Computed values

At the r²SCAN level, MgHf3H8 (Pm-3m) shows a magnetization M of 0.00 μ_B/atom.
At the r²SCAN level, TlIn2AlF6 (I4/mmm) shows a magnetization M of 0.00 μ_B/atom.
According to r²SCAN, Rb2TlGaTe4 (C2/c) has a magnetization M of 0.00 μ_B/atom.
According to r²SCAN, PbF4 (R-3) has a magnetization M of 0.00 μ_B/atom.
According to r²SCAN+rVV10, LiH5TeO6 (P21) has a magnetization M of 0.00 μ_B/atom.
At the r²SCAN level, Ti5GeAs2 (Cmcm) (remark: the magnetic order is undecided) shows a magnetization M of 0.08 μ_B/atom.
At the r²SCAN level, Co6RhPt (P-6m2) shows a magnetization M of 1.56 μ_B/atom.
According to r²SCAN+U, KCrOF4 (I4) has a magnetization M of 0.14 μ_B/atom.